Calculated properties

* amorphous InGaZnO4 generated with a cooling rate of 3 K/ps, Ga atom (bonded to 5 O; 3.75 Å from the defect) at interstitial H (charge -1; as a hydroxyl; nearest metals Ga at 2.2 Å, In at 2.5 Å, Zn at 2.6 Å, Ga at 2.7 Å and Ga at 2.8 Å): r2SCAN (remark: such values missed their lab check; a learned potential made the glass; it may ionize in a larger cell; metals trap two of the electrons, and in HSE06 such forms are almost never as stable as charge +1; includes a lasting rearrangement of the glass) C_Q(⁷¹Ga) -15.5 MHz, quadrupole asymmetry parameter η 0.61